Calculated properties

With HSE06@PBE, we obtain for a PbHfS3(010) slab [Pnma, #62] (t_film = 3.8 Å) a computed lowest direct band-gap energy E_dir of 3.454 eV.

Calculations on In3P2Sb [P3m1] with GGA-PBE yield a computed energy gap between occupied and unoccupied states of 0.000 eV.

With GGA-PBEsol, we obtain for La2FeO2S2 [C2/m, #12] an atomic volume of 18 Å3/atom.

Calculations on the (101) surface of CoNiSi4 [P4/mmm] (12.3 Å film) with GGA-PBE (remark: doubtful: it includes the strain energy of another functional's geometry) yield an E_surf of 1.3 J m⁻².

With GGA-PBE, we obtain for CuInW2O8 [C2/c, #15] a formation energy of -1.8 eV per atom.

Calculations on a HfTiGe2Si2(100) slab [C2, #5] (t_film = 6.5 Å) with GGA-PBE (remark: doubtful: it includes the strain energy of another functional's geometry) yield an E_surf of 1.6 J m⁻².

Calculations on ordered NiGe0.5Si0.5 [Pmm2, #25] with LDA yield a lowest zone-center optical phonon frequency (negative if imaginary) of 143.8 cm^-1.

With SevenNet-l3i5 (machine-learned potential), we obtain for the F_{O} defect (site 2 of 6) in CuZnO2 [P3m1, #156] (1-in-18 replacement) an energy of substitution of -1.4 eV.

Calculations on ZrPtSe3Te [Cm, #8] with PBE+D3(BJ) yield a DOS near EF (about ±0.2 eV) of 0.261 states/eV per atom.

Calculations on Zr substituting for Hf in TiHfNbC3 [P3m1] (25% Zr) with GGA-PBE yield a lattice constant a of 3.183 Å, a cell parameter along the c axis of 7.771 Å, an average of the 6 shortest interatomic distances from the doping site of 2.303 Å and a change in average atomic volume of 0.309 %.

With MACE-MPA-0 (machine-learned potential), we obtain for TaWS4 [Cm, #8] (remark: doubtful: it includes the strain energy of another functional's geometry) a formation energy of -0.9 eV per atom.

Calculations on a neutral Sn vacancy (site 1 of 2) in SnGe2 [P3m1] (24-atom cell, Sn-rich) with r²SCAN yield an E_f of 2.8 eV.

Calculations on the Zn_{Ge} defect (site 4 of 4) in ordered WGe0.8Si1.2 [P1, #1] (1-in-8 replacement) with PET-OMAD-S (machine-learned potential) yield an energy of substitution of 0.4 eV.

Calculations on an anti-CdI2-type Ag2O(10-10) slab (t_film = 11.1 Å) with GGA-PBE yield an average nearest-neighbor distance of 2.251 Å, a film thickness measured between the outermost atomic centers of 9.418 Å and a minimum interatomic distance of 2.193 Å.

With r2SCAN+D3(BJ), we obtain for Hf8S11ClSe4 [P3m1] (remark: doubtful: the moment doesn't fit the electron count, so bands are partly filled on this k-mesh) a highest spin moment of any atom of 0.067 μ_B.

Calculations on the (11-20) surface of Cs2PtCl3I3 [R3m] (16.1 Å film) with GGA-PBE yield an E_surf of 0.1 J m⁻².

With MACE-MPA-0+D3(BJ) (machine-learned potential), we obtain for In2AlGaO6 [Cm, #8] a formation energy of -2.1 eV per atom.

With PW91, we obtain for RuCo2AgAl4 [R-3m, #166] a DOS near EF (about ±0.4 eV) of 0.481 states/eV per atom, a spin polarisation near the Fermi level of -10.33 % and a highest spin moment of any atom of 0.540 μ_B.

With RPBE, we obtain for ordered Mg0.25Cd0.75O [P-43m, #215] a highest Γ-point phonon frequency of the simulation cell of 479.1 cm^-1 and an energy of mixing ΔE_mix (reference states: CdO and MgO, both in space group F-43m) of -12.24 meV per atom.

With PBE+D3(BJ), we obtain for a neutral Mo vacancy (site 3 of 3) in WMo3S8 [Pmm2] (24-atom cell) (remark: doubtful: the moment doesn't fit the electron count, so bands are partly filled on this k-mesh) a computed energy gap between occupied and unoccupied states of 0.000 eV.

Experiment gives SnSe2 (P-3m1) a band gap of 1.02 eV. With r²SCAN, we obtain for 1T-SnSe2 a computed VBM–CBM gap of 0.6 eV.

With GGA-PBE, we obtain for a NaSi2N3(110) slab [Cmc21, #36] (t_film = 4.8 Å) an E_vac − E_VBM of 4.2 eV.

With PW91, we obtain for a HfSi(10-10) slab [P63/mmc, #194] (t_film = 9.6 Å) an E_surf of 1.4 J m⁻².

With GGA-PBE, we obtain for a WP2(010) slab [Cmc21, #36] (t_film = 22.4 Å) an E_surf of 1.4 J m⁻².